Calculated properties

CeGaI (P-3m1) | r²SCAN+rVV10 | net moment 0.00 μB per atom